Simulation summary

gaseous Y(tBu)Cl2 was studied in PBE0-D3(BJ), where its distance from the central Y to the ligand C atom equals 2.288 Å, its distance from the central Y to the ligand Cl atom equals 2.463 Å, its intrinsic atomic orbital (IAO) charge of the central Y atom equals 1.25 e and its q(Y) of the central atom from Bader analysis equals 2.05 e. gaseous YMe3⁻ (doublet, anion of: trimethylyttrium) was studied in ωB97X-D3(BJ), where its Y–C interatomic distance (central atom to ligand) equals 2.394 Å and its angle C-Y-C equals 106 degrees. the gas-phase formation of Y(CH$_3$)Cl$_2$ and Al(CH$_3$)$_2$Cl from YCl$_3$ and Al(CH$_3$)$_3$ via ligand exchange was studied in ωB97X-D3(BJ), where its length of the newly formed Y–C bond in the first product equals 2.31 Å, its Mayer bond order of the new Y-C bond in the first product equals 0.97, its q_Y (Hirshfeld, product 1) equals 0.90 e, its interatomic distance R(Al-Cl) of the newly created bond in the second product equals 2.11 Å, its MBO(Al–Cl) for the new bond in the second product equals 1.14 and its Hirshfeld atomic charge of Al in the second reaction product equals 0.58 e. gaseous YEtCl2 (name: dichloro(ethyl)yttrium) was studied in ωB97X-D3(BJ), where its Y–C interatomic distance (central atom to ligand) equals 2.286 Å, its Y–Cl interatomic distance (central atom to ligand) equals 2.461 Å, its angle C-Y-Cl equals 116 degrees and its angle Cl-Y-Cl equals 128 degrees. gaseous YMeCl2 (name: dichloro(methyl)yttrium) was studied in ωB97X-D3(BJ), where its interatomic distance d(Y-C) equals 2.316 Å, its Y–Cl interatomic distance (central atom to ligand) equals 2.454 Å, its angle C-Y-Cl equals 116 degrees and its angle Cl-Y-Cl equals 128 degrees. Within PBE0-D3(BJ), gaseous YMe3 is found to have a distance from the central Y to the ligand C atom of 2.338 Å, an intrinsic atomic orbital (IAO) charge of the central Y atom of 1.43 e and a q(Y) of the central atom from Bader analysis of 2.00 e.